DFT results

Within DFT (LDA), a Tl atom occupying an Al lattice site (Tl_Al) in AlNi3Ca2Si4 (No. 115) (1 in 4) (remark: doubtful: it includes the strain energy of another functional's geometry) is found to have an energy of substitution of 1.67 eV.

Hg2Cd3S2Te3 (No. 8) was studied in DFT (r2SCAN), where its shortest interatomic distance equals 2.549 Å.